First-principles data

GaAl3As2PSb (space group Pm) was studied in LAK, where its CBM effective mass equals 0.12 mₑ.
Within LDA, BaSeWO6 (space group P3) is found to have a CBM effective mass of 2.86 mₑ.
Within r²SCAN, In2TeSSe (space group Cc) is found to have a CBM effective mass of 0.24 mₑ.
Within BEEF-vdW, HfSnPtSe5S (space group P1) (remark: doubtful) is found to have a CBM effective mass of 1.22 mₑ.
Within PBEsol+D3, LiAgSO4 (space group I-4) is found to have a CBM effective mass of 0.59 mₑ.
Within HSE, CsBaN3O6 (space group R3) (remark: doubtful) is found to have a CBM effective mass of 7.97 mₑ.
Within GGA-PBEsol, chalcopyrite BeGeN2 (remark: doubtful) is found to have a CBM effective mass of 0.37 mₑ.
HgZn3Te4 (space group Pmm2) was studied in r²SCAN, where its CBM effective mass equals 0.08 mₑ.
Pb2Cd2SeTe3 (space group Pm) was studied in LDA, where its CBM effective mass equals 0.10 mₑ.
Ba2TlVO6 (space group I4/m) was studied in HLE17, where its CBM effective mass equals 0.34 mₑ.
Sr2CdC3N6 (space group C2/m) was studied in r²SCAN, where its CBM effective mass equals 0.72 mₑ.
Within PBEsol+D3(BJ), Zn3InAlSe6 (space group R3) is found to have a CBM effective mass of 0.13 mₑ.
KAlS2 (space group C2) was studied in r²SCAN, where its CBM effective mass equals 0.39 mₑ.
Within r2SCAN+SOC, BaSr3Mg2Sb2As2 (space group Cm) (remark: doubtful) is found to have a CBM effective mass of 0.38 mₑ.
Within r²SCAN, Cd2AlPO2 (space group Cmc21) is found to have a CBM effective mass of 0.17 mₑ.
Within WC, magnesium hafnate (space group R-3) (remark: doubtful) is found to have a CBM effective mass of 0.53 mₑ.